{"compound": "(100)-oriented Co1 Ni1 Pt1 surface", "space_group": "P4/nmm, no. 129", "system": "3.9 Å thick layer", "method": "DFT (PBEsol)", "remark": "doubtful", "surface energy [J/m2]": 2.48}
{"compound": "TiTaAl4", "space_group": "Amm2", "system": "(010) surface, 5.8 Å film", "method": "DFT (PBEsol)", "surface energy [J/m2]": 1.98}
{"compound": "(11-20)-oriented silver bismuth sulfide surface", "space_group": "R-3m, no. 166", "system": "8.1 Å thick layer", "method": "revPBE", "remark": "doubtful: it includes the strain energy of another functional's geometry", "surface energy [J/m2]": 0.14}
{"compound": "(11-20)-oriented C1 Ge1 Pb2 surface", "space_group": "R3m, no. 160", "system": "8.1 Å thick layer", "method": "DFT (PBE)", "remark": "doubtful: it includes the strain energy of another functional's geometry", "surface energy [J/m2]": -0.17}
{"compound": "(0001)-oriented hexagonal sodium bismuthide surface", "space_group": "P63/mmc, no. 194", "system": "14.4 Å thick layer", "method": "DFT (PBEsol)", "surface energy [J/m2]": 0.27}
{"compound": "LaFe2AsN", "space_group": "Cmcm", "system": "(100) surface, 5.8 Å film", "method": "DFT (PBEsol)", "remark": "doubtful", "surface energy [J/m2]": 1.89}
{"compound": "(0001)-oriented ilmenite-type lithium niobate surface", "system": "13.9 Å thick layer", "method": "vdW-DF", "remark": "doubtful: it includes the strain energy of another functional's geometry", "surface energy [J/m2]": 0.51}
{"compound": "(100)-oriented In1 N3 Sc1 Y1 surface", "space_group": "Imm2, no. 44", "system": "8.4 Å thick layer", "method": "DFT (r2SCAN)", "surface energy [J/m2]": 2.44}